Computed values

r2SCAN gives Li2CaGeO4 (I-42m) a magnetic moment of 0.0 μB per atom.
r2SCAN+rVV10 predicts that AcMg2RbS4 (R-3m) has a magnetic moment of 0.0 μB per atom.
r2SCAN+U gives Fe2V3O8 (Cmc21) a magnetic moment of 0.0 μB per atom.
r2SCAN gives O3-NaO2Sc a magnetic moment of 0.0 μB per atom.
r2SCAN+U+rVV10 gives Cr2Li5O7 (C2/c) a magnetic moment of 0.0 μB per atom.
HSE06+D3 predicts that OPb (R3m) has a magnetic moment of 0.0 μB per atom.
PBE gives BiI3 (R-3c) a magnetic moment of 0.0 μB per atom.
r2SCAN+rVV10 predicts that O2Sn (P-3m1) has a magnetic moment of 0.0 μB per atom.
r2SCAN predicts that TiVO2 (R-3m) has a magnetic moment of 0.2 μB per atom.
r2SCAN+U gives HgO2Sr (R-3m) a magnetic moment of 0.0 μB per atom.
r2SCAN predicts that RbNbF6 (Fm-3m) has a magnetic moment of 0.0 μB per atom.
r2SCAN predicts that Mn2Sn (P63/mmc) has a magnetic moment of 0.0 μB per atom. As measured, it has a saturation moment per atom of 0.9 μB.
r2SCAN predicts that B4ReTaW2 (Pmm2) has a magnetic moment of 0.0 μB per atom.
r2SCAN gives KUTaO6 (P4/nmm) a magnetic moment of 0.0 μB per atom.
r2SCAN gives BeCuPdS3 (P42mc) a magnetic moment of 0.0 μB per atom.
r2SCAN+U gives Bi2CoHfO6 (R3) a magnetic moment of 0.0 μB per atom.